DFT results

Calculations on Re3N4 [I-43d, no. 220] with r2SCAN yield a magnetic moment of 0.00 Bohr magnetons per atom. Calculations on Sc2ZrTaN5 [P63/mmc, no. 194] with r2SCAN yield a magnetic moment of 0.00 Bohr magnetons per atom. Calculations on Sn5Ge4 [P3, no. 143] with r2SCAN yield a magnetic moment of 0.00 Bohr magnetons per atom. With r2SCAN, we obtain for Sr4CoFeGa2As2O6 [P-4m2, no. 115] a magnetic moment of 0.00 Bohr magnetons per atom.